{"formula": "α-cristobalite SiO₂(101) surface with 4.9 single silanol groups per nm²", "case": "band of the umbrella of CH3 bonded to Si (3 modes per cell) at the reacting site after the step Hf-O-H* + SiMe3(NMe2) → Hf-O-SiMe3* + HNMe2 (earlier: HfCl4 binds at O-H and loses Cl as HCl, then H2O replaces the grafted group's Cl with OH, releasing HCl (three times)), 1.6 nm² cell", "xc": "GGA-PBEsol", "remark": "not checked against measurements; another conformer than in r2SCAN+rVV10; a dipole slope is far from the other methods'; the product may have lower forms; rough, from few k-points", "per-cell infrared absorption intensity summed over x and y in the surface plane [km/mol]": 91}
{"formula": "gas-phase proton-transfer reaction MoCl₃I + HI → MoCl₂I₂ + HCl", "xc": "r2SCAN-D4//ωB97X-D3(BJ)", "remark": "the same calculation in ωB97M-V missed its lab check on activation energies; part of the path wasn't followed, so the barrier may be higher", "ΔH‡ (298 K, triplet path, vs. separated reactants) [kJ mol⁻¹]": 39.4}
{"formula": "rhombohedral Sb₂Te₃", "sg": "R-3m", "case": "substitutional bromine on the tellurium site, on the 3a site with 6 Sb neighbours at a mean 3.17 Å", "xc": "r2SCAN+rVV10 with HSE06 band edges", "remark": "this method missed its lab check", "highest stable charge state [e]": 1, "lowest value of q among the stable charge states [e]": 0.00}
{"formula": "a free-standing (001) film of 6 cation layers cut from monoclinic (P21/c) HfO2", "case": "2×1 cell, bare, doped with 2 Sm for Hf and 1 O vacancy per 53 Å² cell, dopants in the second cation layer", "xc": "one-shot HSE06 on r2SCAN+rVV10 orbitals and geometries", "remark": "not checked against measurements; includes a move of the O vacancy to the surface; the k-mesh can miss a band edge; 4f levels left out", "ionisation energy at the face closer to the dopants [eV]": 7.06, "VBM depth below the far-side vacuum level [eV]": 8.18, "electron affinity χ on the dopant side [eV]": 2.52, "depth of the conduction band minimum below the vacuum level of the far face [eV]": 3.64, "calculated bandgap energy (counting any surface states) [eV]": 4.5}
{"formula": "θ-Al₂O₃", "case": "complex formed by substitutional hafnium on the aluminum site and substitutional gallium on the aluminum site, charge 0, spin 1/2, on the Al site with 4 O at a mean 1.77 Å and the Al site with 6 O at a mean 1.93 Å, about C1 symmetry, nucleus: Al with 6 O at 1.79 to 2.01 Å, 3.06 Å from the atom with the most spin", "xc": "r2SCAN on HSE06 geometries", "remark": "this charge is never the stable one", "quadrupole coupling constant CQ(²⁷Al) [MHz]": -6.64, "spin density integrated over the atom's Voronoi cell [electrons]": 0.011}
{"formula": "amorphous indium gallium zinc oxide with an atomic ratio of In:Ga:Zn = 3:2:1", "case": "Zn atom (bonded to 4 O; 2.54 Å from the defect) at interstitial H (charge -1; as a hydroxyl; nearest metals Ga at 2.4 Å, Ga at 2.5 Å, Zn at 2.5 Å, In at 2.7 Å and In at 2.7 Å)", "xc": "r²SCAN", "remark": "such values missed their lab check; a learned potential made the glass; it may ionize in a larger cell; metals trap two of the electrons, and in HSE06 such forms are almost never as stable as charge +1", "C_Q(⁶⁷Zn) [MHz]": 24.4, "EFG asymmetry parameter η": 0.79}
{"formula": "beta-Si₃N₄", "sg": "P6₃/m", "case": "complex formed by hydrogen at an interstitial site and a nitrogen monovacancy, on the N site with 3 Si neighbours at a mean 1.73 Å, net spin 0 μB at charge +2 and 1 μB at charge +1", "xc": "r2SCAN + one-dimensional multiphonon theory with HSE06 coupling", "remark": "one charge is never the lowest (negative U); other routes probably dominate; depends on where the coupling is taken; such values missed their lab check badly, and real capture can be far faster", "direct non-radiative multiphonon capture cross-section for holes at 300 K, defect initially in charge state +1 [cm²]": 3.5e-20}
{"formula": "amorphous In-Zn oxide (In:Zn = 1:1)", "case": "O atom (bonded to 4 In at 2.09 to 2.29 Å), defect-free, quenched sample 5", "xc": "LAK on r2SCAN geometries", "remark": "such values missed their lab check; a learned potential made the glass; the sign means little, as η is near 1", "nuclear quadrupole coupling constant C_Q of ¹⁷O [MHz]": -2.55}
{"formula": "non-crystalline AlOF", "case": "ligand transfer F* + CCl4 → Cl* + CFCl3, which hands Cl to a top Al atom (originally bonded to 4 F and 2 O), 1.39 nm² cell", "xc": "RPBE//r2SCAN+rVV10", "remark": "r2SCAN+rVV10 missed its lab check on barriers; a higher saddle may lie on the way; one site of one small amorphous model; the starting site has a lower form", "activation energy Ea, referenced to the adsorbed state [eV]": 1.41, "energy of the transition state relative to the isolated reactants [eV]": 1.73, "backward barrier from an intermediate [eV]": 0.05}
{"formula": "gaseous SnHF2", "case": "name: difluorohydridotin", "xc": "binary-encounter-Bethe (BEB) theory on G0W0 levels//ωB97X-D3(BJ)", "remark": "not checked against measurements", "total electron-impact ionization cross section Q_ion(100 eV) [Å²]": 6.24, "total electron-impact ionization cross section Q_ion(200 eV) [Å²]": 5.33, "total electron-impact ionization cross section Q_ion(500 eV) [Å²]": 3.34, "total electron-impact ionization cross section Q_ion(1000 eV) [Å²]": 2.08}
{"formula": "amorphous indium-zinc oxide (2:1 In:Zn)", "case": "O atom (bonded to 2 In and 2 Zn; 2.62 Å from the defect) at interstitial H (charge -1; as H on metal; nearest metals Zn at 1.9 Å, In at 2.0 Å, Zn at 2.1 Å, Zn at 2.8 Å and In at 3.3 Å)", "xc": "HSE06 on r2SCAN geometries", "remark": "such values missed their lab check; a learned potential made the glass; usually not the lowest form at this charge", "nuclear quadrupole coupling constant C_Q of ¹⁷O [MHz]": 2.64}
{"formula": "the aqueous cleavage of the Si-O bond of Si(CH=CH2)(CH3)2-OSiH3 (a cluster model of a silylated oxide or low-k film) by HF", "case": "3 further explicit waters, etchant at 1 mol/L, associative path", "xc": "ωB97M-V/C-PCM//B3LYP-D4", "remark": "this method missed its lab check", "ΔG of the reactant complex vs. separated reactants (25 °C) [kJ mol⁻¹]": 32.3, "Gibbs activation energy ΔG‡ of TS1 measured from the separate reactants (2 H transfers with formation of the Si-F bond, 25 °C) [kJ mol⁻¹]": 113.5, "relative Gibbs energy of the intermediate adduct (25 °C, separated reactants taken as zero) [kJ mol⁻¹]": 108.9, "ΔG(separated reactants → product complex) at 25 °C [kJ mol⁻¹]": 23.2}
{"formula": "restructured pre-fluorinated monoclinic HfO₂(-111) carrying F, following adsorption of 4.6 HF molecules per nm²", "case": "1.31 nm² cell", "xc": "r2SCAN+rVV10", "remark": "a rebuilt layer, which a real surface needn't reach", "mean Bader charge before modification of surface Hf bonded to 1 F of the added atoms [e]": 2.79, "mean net atomic charge (Bader) after modification, surface Hf with 1 added F neighbours [e]": 2.83, "pre-modification mean length of intact back-bonds to F and O at surface Hf sites that receive 1 added F [Å]": 2.171, "mean bond length of the unbroken Hf–F and Hf–O backbonds after surface modification (surface Hf bound to 1 of the added F atoms) [Å]": 2.182}
{"formula": "gaseous MoF5(NHtBu)", "case": "name: (tert-butylamido)pentafluoromolybdenum", "xc": "G0W0@ωB97X-D3(BJ)//ωB97X-D3(BJ)", "remark": "not checked against measurements", "binding energy of occupied level 1 counted down from the HOMO, degenerate levels counted once [eV]": 10.9, "binding energy of occupied level 2 counted down from the HOMO, degenerate levels counted once [eV]": 12.4, "binding energy of occupied level 3 counted down from the HOMO, degenerate levels counted once [eV]": 13.2, "binding energy of occupied level 4 counted down from the HOMO, degenerate levels counted once [eV]": 13.3, "binding energy of occupied level 5 counted down from the HOMO, degenerate levels counted once [eV]": 13.8, "binding energy of occupied level 6 counted down from the HOMO, degenerate levels counted once [eV]": 13.9}
{"formula": "amorphous Ga₂O₃ (a-Ga₂O₃)", "case": "Ga atom (bonded to 4 O; 2.99 Å from the defect) at an O vacancy with one H 2.3 Å away (charge -1; as H on metal; the missing O was bonded to 3 Ga; the metals nearest to the vacant site are Ga at 1.0 Å, Ga at 1.7 Å, Ga at 3.0 Å, Ga at 3.5 Å and Ga at 3.6 Å)", "xc": "HSE06 on r2SCAN geometries", "remark": "such values missed their lab check; a learned potential made the glass; metals trap two of the electrons; includes a lasting rearrangement of the glass", "⁷¹Ga quadrupole coupling C_Q (eQV_zz/h) [MHz]": 12.2}
{"formula": "one H2 molecule on free-standing graphene with a 16-atom hole (four rings, fused as in pyrene) whose 10 rim atoms are replaced by O", "xc": "r2SCAN+rVV10", "ZPE correction to the energy of the transition state for passing through, relative to the free gas [eV]": 0.026}
{"formula": "amorphous In-Zn oxide (In:Zn = 1:5)", "case": "O atom (bonded to 4 Zn; 2.47 Å from the defect) at an O vacancy with one H 2.2 Å away (charge -1; as H on metal; the missing O was bonded to 4 Zn; the metals nearest to the vacant site are Zn at 1.6 Å, Zn at 1.6 Å, Zn at 1.9 Å, Zn at 2.3 Å and Zn at 3.4 Å)", "xc": "HSE06 on r2SCAN geometries", "remark": "such values missed their lab check; a learned potential made the glass; it may ionize in a larger cell; metals trap two of the electrons, and in HSE06 such forms are almost never as stable as charge +1", "nuclear quadrupole coupling constant C_Q of ¹⁷O [MHz]": 1.82}
{"formula": "Sb/N co-substituted anatase TiO₂ with 1 Sb on the Ti sublattice and 1 N on the O sublattice per 16 f.u.", "case": "lowest arrangement found, stress-free, space group Pm, the ideal anatase cell's axes a ≤ b", "xc": "r2SCAN+rVV10", "remark": "not checked against measurements; includes local shifts around the defects", "mean polar off-centring of titanium along the a axis [Å]": 0.000, "b component of the average Ti polar displacement [Å]": 0.000, "site-averaged Ti polar displacement δc [Å]": 0.009, "polarization P from ionic displacements and formal charges [μC cm⁻²]": 1.4}
{"formula": "zinc-blende InP", "case": "complex formed by hydrogen at an interstitial site and phosphorus on the indium site, charge +1, C3v symmetry, local vibrational mode: the 2nd highest of 9 found about its light atoms, a bend or wag of H across its bond to P, 2-fold degenerate", "xc": "HSE06 at r2SCAN's lattice", "remark": "further local modes may be missing", "harmonic vibrational frequency (64-site supercell, single k-point) [cm⁻¹]": 738}
{"formula": "amorphous SiOC (9 at.% C, no H, modeled as Si₄₂C₁₀O₆₄)", "case": "reaction Si-O + CH3OH → Si-OCH3 + H-O of one molecule with one Si-O bond, at one 1.63 Å bond picked as typical, with the attacked Si bonded to 4 O, and the leaving O to 2 Si at an angle of 134° to the bond", "xc": "rev-vdW-DF2 on r2SCAN+rVV10 geometries", "remark": "not checked against measurements; the glass is a bond-switching model", "energy of the unreacted molecule adjacent to the bond vs. the isolated molecule and guest-free glass [eV]": -0.58}
{"formula": "gas-phase ligand-exchange reaction TaH(CH₃)₂Cl₂ + BH₃ → TaH₂(CH₃)Cl₂ + BH₂CH₃", "xc": "transition-state theory with Eckart tunneling on r2SCAN-D4//ωB97X-D3(BJ)", "remark": "not checked against measurements; in ωB97M-V at 300 °C it's limited by collisions, so only an upper bound; overstated, as the saddle lies below the reactants; the pair may be trapped as a complex", "log₁₀ of the rate coefficient in cm³ molecule⁻¹ s⁻¹ at 100 °C in the high-pressure limit": -9.2, "log₁₀ of the rate coefficient in cm³ molecule⁻¹ s⁻¹ at 200 °C in the high-pressure limit": -9.2, "log₁₀ of the rate coefficient in cm³ molecule⁻¹ s⁻¹ at 300 °C in the high-pressure limit": -9.1, "log₁₀ of the rate coefficient in cm³ molecule⁻¹ s⁻¹ at 400 °C in the high-pressure limit": -9.1}
{"formula": "barium titanium oxide (BaTiO₃)", "sg": "P4mm", "case": "(100) face, tetragonal perovskite structure, 15.9 Å slab, relaxed in the 1×1 cell, cut between atomic planes 1.99 Å apart, with Ti and O outermost on one side and Ba and O on the other, on the side cut with Ba and O outermost, for the Ti atom 1.89 Å below the outermost atom", "xc": "r²SCAN", "remark": "in r2SCAN the structure is unstable, or nearly so, even before it's strained; may depend on the slab's thickness", "z − z_bulk (z along the outward surface normal) [Å]": 0.05, "lateral atomic relaxation from the bulk-truncated position [Å]": 0.02, "net Bader charge [e]": 2.28, "minimum Ti-O distance [Å]": 1.858}
{"formula": "H transfer from AlH₂(acac)* to the Pt(111) surface, forming AlH(acac)*", "case": "acac: acetylacetonate", "xc": "rev-vdW-DF2", "remark": "the saddle is mainly another motion than the bond's breaking", "TS Al···H distance (bond cleavage) [Å]": 1.65, "rigid-slab imaginary frequency at the first-order saddle point, given as a positive number [cm⁻¹]": 115, "net Bader charge on the adsorbate in the activated complex [e]": 0.09, "zero-point energy contribution to the forward activation barrier [eV]": -0.02}
{"formula": "CNH₂* → NH₂* + C* on Al/Ru-terminated RuAl(110)", "xc": "rev-vdW-DF2", "remark": "not checked against measurements", "surface reaction energy ΔE, each adsorbate in its own cell [eV]": 0.05}
{"formula": "amorphous In-Ga-Zn oxide (In:Ga:Zn = 1:3:2)", "case": "O atom (neighbours Ga at 1.93 Å (which has 4 O), Ga at 1.93 Å (4 O), Zn at 1.99 Å (4 O), Zn at 2.16 Å (4 O); 1.76 Å from the defect) at an O vacancy (charge +2; the missing O was bonded to 1 In, 1 Ga and 2 Zn; nearest metals Ga at 2.0 Å, Zn at 2.1 Å, Zn at 2.5 Å, In at 2.7 Å and Ga at 3.5 Å)", "xc": "r2SCAN with half a core hole", "remark": "such values missed their lab check; a learned potential made the glass; includes a lasting rearrangement of the glass", "E_onset(with defect) − E_onset(without defect) for the same atom's O K-edge absorption [eV]": 0.24, "defect-induced shift of the same atom's O K-edge absorption centroid [eV]": -0.18}
{"formula": "palladium silicide (Pd₂Si)", "sg": "P-62m", "case": "substitutional ruthenium on the silicon site, the lowest of the inequivalent sites, rich limits set by the pure elements or spontaneous vacancies, ignoring other compounds", "xc": "r²SCAN", "remark": "not checked against measurements", "defect formation energy of dissolved Ru, Pd-rich chemical potentials, bulk Ru reference [eV]": 1.26, "defect formation energy of dissolved Ru, Si-rich chemical potentials, bulk Ru reference [eV]": 3.33}
{"formula": "BN", "sg": "F-43m", "case": "substitutional magnesium on the boron site, charge +1, spin 1, about C3v symmetry, nucleus: Mg with 4 N at 1.82 to 1.85 Å, part of the defect, 1.85 Å from the atom with the most spin", "xc": "PBEsol on HSE06 geometries", "remark": "probably depends on the cell's size", "²⁵Mg nuclear quadrupole coupling constant [MHz]": -9.63, "spin density integrated over the atom's Voronoi cell [electrons]": 0.036}
{"formula": "the reaction HI* → H* + I* on Ru(0001) precovered with 9.8 CO per nm²", "case": "1.02 nm² cell", "xc": "optB88-vdW//rev-vdW-DF2", "remark": "the same calculation in rev-vdW-DF2 missed its lab check on clean surfaces' barriers; the clean surface's value is doubtful; the saddle is mainly another motion than the bond's breaking", "TS energy shift, covered minus clean surface, gas-referenced [eV]": 0.24}
{"formula": "Nb on Mo's site beside P on S's site in free-standing monolayer 2H-MoS₂", "xc": "HSE", "remark": "a lower bound, as the guest's own compounds aren't counted; not checked against measurements", "formation energy when neutral (Mo-rich, with Nb from bcc Nb and P from black P) [eV]": 0.33, "formation energy when neutral (S-rich, with Nb from bcc Nb and P from black P) [eV]": -1.13}
{"formula": "NH₃-assisted hydrolysis of the Ge–Ge bond in the germanium cluster model Ge(GeH₃)₃-GeH₃ in aqueous solution", "case": "3 further explicit waters, etchant at 1 mol/L, direct path with no adduct", "xc": "PBE0-D3(BJ)/SMD//B3LYP-D4", "remark": "this method missed its lab check; ωB97M-V's barriers for Ge and SiGe are far above those from measured etch rates", "Gibbs energy of activation at 25 °C taken as the largest increase from the reactants or any preceding minimum [kJ mol⁻¹]": 140.7, "log10(k_Eyring/s⁻¹) per bond at 25 °C with 1 mol/L etchant": -11.9}
{"formula": "zinc-blende CdTe", "sg": "F-43m", "case": "Au on Cd's site, net spin 1 μB at charge 0 and 0 μB at charge -1", "xc": "HSE", "remark": "such values missed their lab check", "PL FWHM (0 K, electron capture, initial charge 0) [eV]": 0.10, "luminescence band width at 0 K for capture of a hole by the defect with charge -1 [eV]": 0.08}
{"formula": "gas-phase abstraction Cu(P(CH3)3)Cp + H → Cu(P(CH2)(CH3)2)Cp + H2", "xc": "ωB97M-V//ωB97X-D3(BJ)", "Eckart transmission coefficient for the highest-energy transition state at 100 °C": 5, "Eckart transmission coefficient for the highest-energy transition state at 200 °C": 2.6, "Eckart transmission coefficient for the highest-energy transition state at 300 °C": 1.9, "Eckart transmission coefficient for the highest-energy transition state at 400 °C": 1.6}